According to r²SCAN+rVV10, ScTe5 [Cmcm, #63] has a shear modulus of 12 GPa and a Young's modulus of 31 GPa.
At the r²SCAN+rVV10 level, Cd3BeSe4 [I-42m] shows a shear modulus of 21 GPa and a Young's modulus of 56 GPa.
At the r²SCAN level, SrAuIn [Pnma, #62] shows a shear modulus of 21 GPa and a Young's modulus of 56 GPa.
At the r²SCAN level, Gd2LuNi9 [R3m, #160] shows a shear modulus of 61 GPa and a Young's modulus of 161 GPa.